Simulation summary

Crystal  Case  Method  Remark  Quadrupole coupling C_Q of ¹¹⁵In [MHz]
InGaZnO4 (amorphous, low density, 5.24 g/cm³)  In atom (bonded to 5 O at 2.06 to 2.23 Å), quenched, defect-free, sample ID 1  LAK on r2SCAN geometries  such values missed their lab check, which had only other elements; a learned potential made the glass  199